First-principles data

When Pm-3m HfRu(100) on Pm-3m RuAl(110) is calculated with r²SCAN+rVV10, the separation work is 4.50 J/m², the shortest distance across the interface is 2.51 Å and the contact potential difference Φ(HfRu) − Φ(RuAl) is -0.49 eV.
When the Si0.09375Ge0.90625–ZnSe heterointerface, pseudomorphic on GaAs(110) is calculated with HSE06 with spin–orbit coupling (remark: this method failed a lab check: barrier for electrons), the ΔE_c (ZnSe relative to Si0.09375Ge0.90625) is 0.040 eV.
When crystalline TaZrN2 on amorphous HfSiO4 with 4.5 O/nm² between them is calculated with DFT-r2SCAN (remark: a learned potential made the glass; this method failed its lab check), the effective work function is 4.777 eV.
When P3221 SiO2(10-10) on R-3c TeO3(01-12) is calculated with r²SCAN+rVV10, the separation work is 4.07 J/m², the shortest distance across the interface is 1.62 Å and the interface dipole potential step ΔV is 1.02 eV.